a-InGaZnO4 (cooling rate 3 K/ps), Zn atom (bonded to 4 O; 2.54 Å from the defect) at interstitial H (charge +1; as a hydroxyl; nearest metals Ga at 2.3 Å, Zn at 2.4 Å, Zn at 2.5 Å, Ga at 2.6 Å and Zn at 3.2 Å) | LAK on r2SCAN geometries (remark: such values missed their lab check; a learned potential made the glass) | C_Q(⁶⁷Zn) 29.3 MHz